First-principles data

With HLE17, we obtain for the (010) facet of MnPdTe4 [C2/m] (6.0 Å thick layer) a magnetic moment per atom of 0.68 Bohr magnetons per atom.

With GGA-PBEsol, we obtain for the (0001) surface of Cr3Fe [R-3m] (4.8 Å film) a magnetic moment per atom of 0.21 Bohr magnetons per atom.

With GGA-PBEsol, we obtain for the (11-20) facet of La2RuAlO6 [R-3] (8.3 Å thick layer) a magnetic moment per atom of 0.10 Bohr magnetons per atom.

With v2-sregTM, we obtain for NaOsOCl4 [C2/m] (remark: doubtful) a magnetic moment per atom of 0.14 Bohr magnetons per atom.

Calculations on TiPd3Zn2 [P4/mmm] with LDA yield a magnetic moment per atom of 0.00 Bohr magnetons per atom.

Calculations on TlAgMnSnBr6 [R3] with GGA-PBEsol yield a magnetic moment per atom of 0.50 Bohr magnetons per atom.

With r²SCAN, we obtain for the (10-10) facet of Rb2LiTiCl6 [P-3m1] (18.1 Å thick layer) a magnetic moment per atom of 0.10 Bohr magnetons per atom.

With HSE06, we obtain for the (10-10) surface of RuCo3 [P-3m1] (4.4 Å film) a magnetic moment per atom of 1.47 Bohr magnetons per atom.